Computed values

transition-state theory on RPBE with PBEsol's prefactor gives a single Sn adatom at a B step (with a triangular microfacet) of Ti(0001) (remark: the same calculation in r2SCAN+rVV10 missed its lab check on barriers; the adatom is metastable, as it's lower once it enters or rearranges the surface) a single-path rate of adatom descent at the step via the hopping mechanism at 25 °C of 5.2e-07 s⁻¹, a single-path rate of adatom descent at the step via the hopping mechanism at 100 °C of 0.0024 s⁻¹, a single-path rate of adatom descent at the step via the hopping mechanism at 250 °C of 38 s⁻¹ and a single-path rate of adatom descent at the step via the hopping mechanism at 400 °C of 7900 s⁻¹.
ωB97X-D3(BJ) gives the gas-phase TS for protolytic formation of SiCl2I2 from SiHCl2I and HI with release of H2 (via the spin-singlet route) a Si···H separation in the bond undergoing cleavage of 1.67 Å, an order of the breaking silicon-hydrogen bond from Mayer analysis of 0.44, a H···I separation in the bond undergoing cleavage of 2.02 Å, an order of the breaking hydrogen-iodine bond from Mayer analysis of 0.30, a length of the developing silicon–iodine bond of 2.84 Å and a Mayer bond order (MBO) of the Si–I bond being formed of 0.64.